Calculated properties

rev-vdW-DF2 gives 1T-TaS2 (P-3m1) a net magnetic moment μ of 0.00 μ_B/atom.

r²SCAN predicts that half-Heusler MnAuSn has an E_f of -0.26 eV/atom.

r²SCAN+rVV10 predicts that disodium tungstate (#227) has a bulk modulus B of 65 GPa.

r²SCAN gives the (102) surface of Sr3GeN2 (P4/mbm) a surface energy σ of 0.80 J/m^2.

HSE predicts that VF2 (Pbcn) has a theoretical min. direct gap of 3.87 eV, a theoretical density of 3.99 g/cm³ and an E_hull (compound itself excluded from the hull) of 13 meV/atom. As measured, VF2 (P42/mnm) has a density of 3.96 g/cm³ (293 K).

r²SCAN+rVV10 predicts that Ag2CdSiTe4 (I-42m) (temperature: 300) has a lattice contribution to the thermal conductivity at 300 K, maximized over direction (Boltzmann equation, r2SCAN functional) of 0.79 W m-1 K-1, an average lattice thermal conductivity κL at 300 K without isotope scattering (Boltzmann transport equation, r2SCAN) of 0.73 W m-1 K-1, a Γ_4ph/Γ_total of heat-carrying phonons at 300 K (r2SCAN, BTE) of 32.8 %, a phonon mean free path at 50% cumulative lattice thermal conductivity at 300 K (BTE, r2SCAN) of 13.2 nm, a κL along a at 300 K (BTE, r2SCAN) of 0.79 W m-1 K-1 and a b-axis κl at T = 300 K obtained by solving the BTE with the r²SCAN functional of 0.79 W m-1 K-1.

r²SCAN predicts that the (2 0 1) Li5Cd4SnSb3 surface (#111) (remark: perhaps lowered by a distortion) has a surface energy σ of 0.57 J/m^2.

r²SCAN predicts that Sr6Sn2NF (Fm-3m) has a mean atomic volume of 28.4 Å^3/atom.